Computed values

formula, system, functional, remark, C_Q(⁷¹Ga) [MHz]
InGaZnO4 (amorphous), "Ga atom (bonded to 4 O; 3.79 Å from the defect) at an O vacancy (charge 0; the missing O was bonded to 1 In and 2 Zn; nearest metals Zn at 1.9 Å, In at 1.9 Å, Zn at 2.3 Å, Ga at 2.8 Å and Ga at 3.0 Å)", LAK on r2SCAN geometries, such values missed their lab check; a learned potential made the glass, 10.9